{"formula": "bismuth selenide", "sg": "C2/c", "xc": "HSE06@PBE", "calculated Eg (direct) [eV]": 1.230, "experiment": "Bi2Se3 (tetradymite, R-3m): band gap = 0.27 eV (298 K)"}
{"formula": "As2AlNP2", "sg": "P3m1", "xc": "MACE-MPA-0 (machine-learned potential)", "remark": "doubtful: it relaxed to a cell whose proportions differ from the given one's by over 8%; without LO-TO splitting", "top zone-centre optical mode [cm^-1]": 427}
{"formula": "MnFe3 intermetallic", "sg": "R-3m", "xc": "PBEsol", "V/N [Å³ per atom]": 11}
{"formula": "lead zirconium niobium oxide Pb2ZrNbO6", "sg": "R3m", "xc": "AM05", "density of states within about 0.2 eV of the Fermi energy [states/eV per atom]": 0.368}